DFT results

An In atom (bonded to 6 O at 2.12 to 2.50 Å) (the lower in coupling of 2 such) in amorphous In-Ga-Zn oxide (In:Ga:Zn = 10:1:1) (defect-free, quenched sample 6) was studied in HSE06 on r2SCAN geometries (remark: such values missed their lab check, which had only other elements; a learned potential made the glass), where its quadrupole coupling C_Q of ¹¹⁵In equals -259 MHz.

Within HSE06 on r2SCAN geometries, an In atom (bonded to 6 O; 3.01 Å from the defect) at interstitial H (charge -1; as a hydroxyl; nearest metals Ga at 2.5 Å, Zn at 2.7 Å, In at 2.7 Å, Ga at 3.0 Å and In at 3.0 Å) in amorphous oxide with a metal composition of In:Ga:Zn = 1:4:1 (remark: such values missed their lab check, which had only other elements; a learned potential made the glass; it may ionize in a larger cell; metals trap two of the electrons, and in HSE06 such forms are almost never as stable as charge +1; includes a lasting rearrangement of the glass) is found to have a quadrupole coupling C_Q of ¹¹⁵In of 254 MHz.

An In atom (bonded to 5 O; to 6 O without the defect; 2.50 Å from the defect) at interstitial H (charge -1; as a hydroxyl; nearest metals In at 2.5 Å, In at 2.5 Å, In at 2.6 Å, In at 2.9 Å and In at 2.9 Å) in a-In-Zn-O (cation ratio In:Zn = 5:1) was studied in DFT (r2SCAN) (remark: such values missed their lab check, which had only other elements; a learned potential made the glass; the structure isn't a minimum in HSE06; it may ionize in a larger cell; metals trap two of the electrons, and in HSE06 such forms are almost never as stable as charge +1; includes a lasting rearrangement of the glass), where its quadrupole coupling C_Q of ¹¹⁵In equals -214 MHz and its field-gradient asymmetry η equals 0.40.

An In atom (bonded to 5 O; 2.89 Å from the defect) at an O vacancy holding one H (charge +1; as H on metal; the missing O was bonded to 3 In and 1 Zn; nearest metals In at 2.3 Å, In at 2.4 Å, In at 2.4 Å, Zn at 2.7 Å and In at 2.9 Å) in a-In-Zn-O (cation ratio In:Zn = 2:1) was studied in HSE06 on r2SCAN geometries (remark: such values missed their lab check, which had only other elements; a learned potential made the glass; the structure isn't a minimum in HSE06; includes a lasting rearrangement of the glass), where its quadrupole coupling C_Q of ¹¹⁵In equals 182 MHz.